DFT results

When the Σ43 (761)[-111] symmetric tilt grain boundary in diamond-cubic Si is calculated with DFT (PBEsol) (remark: not checked against measurements; may depend on the cell's size), the grain boundary energy is 0.509 J/m².
When the Σ3 (774)/(558)[1-10] asymmetric tilt grain boundary in bcc Mo is calculated with RPBE (remark: the same calculation in r2SCAN missed its lab check), the grain boundary energy is 1.773 J/m².
When the asymmetric 33.3° tilt grain boundary about [111], (-1 7 -6)/(-2 3 -1) in fcc Cu is calculated with r2SCAN meta-GGA (remark: not checked against measurements), the grain boundary energy is 1.02 J/m².
We ran RPBE on the asymmetric 43.2° grain boundary (5 -8 4)/(-10 -2 1) (Σ35) in fluorite AuAl2 (remark: not checked against measurements) and found that its grain boundary energy is 0.82 J/m².